(100) orthorhombic K2PtAs2 surface [Cmcm, No. 63], 9.5 Å thin film
functional: r2SCAN
remark: doubtful
WF: 2.85 eV

Ru2Co2NiAl5, (11-20) film, about 8 Å thick (on the ordered crystal's own axes), with Ga for the outermost Al
functional: r2SCAN
WF: 4.81 eV

(11-20) wurtzite aluminum monophosphide surface, 7.7 Å thin film
functional: PBEsol
EA: 4.08 eV

(010) orthorhombic HfIrAl2 surface [Cmcm, No. 63], 9.6 Å thin film
functional: r2SCAN+SOC
electronic density of states near the Fermi level (within about 0.2 eV): 0.458 states/eV per atom

Ag3O4 (trisilver tetroxide), (010) slab, thickness ≈ 9 Å, C substituted for the outermost O
functional: PBEsol
WF: 4.46 eV

L12 NbRu3, Mn_Nb defect, substitution level 1/8
functional: HSE06
remark: doubtful
net μ_spin per cell: 0.331 Bohr magnetons

tetragonal La2Au2Ga [P4/mbm, No. 127]
functional: PET-MAD-S 1.6 (machine-learned potential)
B_0: 68 GPa

Hf3Zr3TiN7 [I4mm]
functional: r2SCAN
formation enthalpy: -1.89 eV per atom

triclinic BaBi2F12 [P-1, No. 2], neutral V_F defect (site 5 of 6), 30 atoms per supercell
functional: r2SCAN+rVV10
net μ_spin per cell: 1 Bohr magnetons
maximum spin magnetic moment on a single atom: 0.209 Bohr magnetons

(001) tetragonal MoFe4 surface [I4/mmm, No. 139], 14.5 Å thin film
functional: TASK
remark: doubtful
WF: 3.29 eV

(10-10) hexagonal CaSb surface [P63/mmc, No. 194], 4.1 Å thin film
functional: HISS
remark: doubtful: it includes the strain energy of another functional's geometry
surface energy γ: 0.57 J/m2

Li3NbO4 [I-43m], Ga substituting for Nb, 1 in 4
functional: PBEsol
substitutional energy: 8.02 eV

(0001) rhombohedral Ti3Mo2 surface [R-3m, No. 166], 4.6 Å thin film
functional: PBEsol
calculated band gap E_g: 0.00 eV

tetragonal Ru2Ir9Co [P4/mmm, No. 123], Ga_Co defect, substitution level 1/4
functional: PBEsol
lattice parameter a: 3.798 angstrom
length of lattice vector c: 11.40 angstrom
mean distance between the dopant and its 12 nearest neighbours: 2.709 angstrom
relative change in mean atomic volume: 0.582 %

monoclinic TiBr2 (titanium(II) bromide) [C2/m, No. 12], neutral Ti_i defect, in the titanium-rich limit, using a cell of 36 atoms
functional: LDA
remark: doubtful: it includes the strain energy of another functional's geometry
E_form: 2.63 eV

monoclinic Cu2ZrTe3 [C2/m, No. 12], Bi_Te defect (next to 2 Cu and 2 Zr), substitution level 1/12
functional: N12
electronic density of states near the Fermi level (within about 0.4 eV): 0.259 states/eV per atom

Y2Rh5P2 [P4/mmm], neutral H interstitial, 36-atom cell
functional: r2SCAN
largest displacement magnitude among host-lattice atoms: 0.106 angstrom

(10-11) trigonal CaZn2Bi2 surface [P-3m1, No. 164], 10.4 Å thin film
functional: r2SCAN+SOC
remark: doubtful: it includes the strain energy of another functional's geometry
surface energy γ: 0.29 J/m2

tetragonal Sc3ZnGa2 [P4/mmm, No. 123], neutral Ga_Zn defect, relative to the pure elements, supercell of 24 atoms
functional: PET-OMAD-S (machine-learned potential)
E_form: -0.54 eV

Ag3Cu2Al3 [P3m1], neutral Al-on-Cu antisite (next to 3 Ag and 9 Cu), 32-atom cell, from the pure elements
functional: PBEsol
E_form: -0.90 eV

tetragonal W2IrPt [P4/mmm, No. 123]
functional: r2SCAN
electronic density of states near the Fermi level (within about 0.4 eV): 0.601 states/eV per atom

Mn3Co7 [P4/mmm], (101) surface, 7.2 Å film
functional: PET-OMat-S (machine-learned potential)
remark: not the ground state
surface energy γ: 2.64 J/m2

orthorhombic LiZnCl3 [Cmc21, No. 36], freestanding sheet, number of layers: 1
functional: LDA
hole eff. mass (directional harmonic avg.): 1.051 m_0

GaAlSe3 [C2/m], sheet, 1 layer
functional: PBEsol+D3(BJ)
ionization potential (IP): 6.22 eV

Ba2ScBiO6 [R-3], neutral Li interstitial, 30-atom cell
functional: HSE06
remark: doubtful
calculated largest gap near E_F: 2.019 eV
net μ_spin per cell: 1 Bohr magnetons

tetragonal Ti2Al3 [P4/m, No. 83], Ge_Al defect (next to 6 Al and 6 Ti), substitution level 1/24
functional: r2SCAN
electronic density of states near the Fermi level (within about 0.4 eV): 0.549 states/eV per atom

corundum-type divanadium trioxide [R-3c, No. 167], Mg_V defect, 6.25% Mg doping
functional: HSEsol
electronic density of states near the Fermi level (within about 0.4 eV): 0.138 states/eV per atom
electron spin polarization in an energy window around E_F: 100 %
net μ_spin per cell: 29 Bohr magnetons
maximum spin magnetic moment on a single atom: 1.638 Bohr magnetons

trigonal In2FeCo9N3 [P-3m1, No. 164]
functional: MACE-MPA-0 (machine-learned potential)
cell volume per atom: 11.0 Å3/atom

monoclinic Mn3FeSn2F12 [C2, No. 5]
functional: PBEsol
total magnetic moment per atom: 1.06 Bohr magnetons per atom

monoclinic Ti6RuCu5 [Cm, No. 8], neutral H_i defect, 36 atoms per supercell
functional: r2SCAN
largest displacement magnitude among host-lattice atoms: 0.068 angstrom

MnCu2TeO6 [R3], neutral Cu vacancy (3-fold site), 40-atom cell, from the pure elements
functional: LDA
remark: doubtful: it includes the strain energy of another functional's geometry
E_form: 0.55 eV

monoclinic Al8PAs5Sb2 [Pm, No. 6], neutral Al_i defect, relative to the pure elements, supercell of 48 atoms
functional: LAK
remark: doubtful: it includes the strain energy of another functional's geometry
E_form: 3.84 eV